Calculated properties

According to r²SCAN, ordered SrCaMg0.5Cd0.5P2 (Cm, No. 8) (uniaxial ε_[100] = +2%, ε⊥ = 0) has an electron effective mass of 0.38 m_0.
According to HSE, LiInGa4Se8 (P-42m) has a calculated lowest direct bandgap of 1.905 eV.
According to GGA-PBEsol, ZrRhPdPt (Pmmm, No. 47) has a near-Fermi-level density of states (DOS, window half-width ≈ 0.2 eV) of 0.743 states/eV per atom, an average vF of 3.382 10⁵ m/s, a Hill-averaged shear modulus GH of 110.3 GPa, a VRH Young's modulus of 285.2 GPa, a Poisson's ratio (Hill) of 0.293 and a polycrystalline longitudinal sound velocity of 5.315 km s⁻¹.
At the HSE06+BSE level, ordered CuCNSe0.5S0.5 (P3m1, No. 156) shows a power reflection coefficient at 589 nm of 17.42 % and a n at 589 nm of 2.433.
At the LDA level, WTiIr2O8 (Cmm2, No. 35) (under biaxial strain of -0.5% in the (100) plane) shows an elastic strain energy of 1.074 meV atom⁻¹ and an average in-plane stress (σxx + σyy)/2 (tensile > 0) of -3.331 GPa.
At the LDA level, MgSnSeTe (P63mc) shows an orientationally averaged effective hole mass (harmonic average) of 0.425 m_0.
According to MS2, ordered Sr0.8Ba0.2S (I4/mmm, No. 139) has a cell volume per atom of 28.7 Å³ per atom.
At the GGA-PBEsol level, PdO2F (C2221, No. 20) (under biaxial strain of +3% in the (010) plane) shows a cell volume per atom of 12.0 Å³ per atom.